Computed values

According to PBEsol, CoPtSn<sub>8</sub> [C222, No. 21] (remark: doubtful) has a mixing enthalpy with respect to Ccce PtSn<sub>4</sub> and Ccce CoSn<sub>4</sub> of -0.508 meV/atom.
At the PBEsol level, the (100) surface of In3Ga2Sb5 [I-4m2] (9.0 Å film) shows a conduction band minimum below the vacuum level of 4.1 eV.
At the vdW-DF2 level, Ta6Ir5Ru3Al2 [I4mm] shows a density of states N(E) averaged over approximately E<sub>F</sub> ± 0.4 eV of 0.724 states/eV per atom.
According to PBEsol, a neutral O monovacancy in CsCO<sub>3</sub> [R-3c, No. 167] (40-atom cell) has a largest atomic spin magnetic moment of 0.226 Bohr magnetons.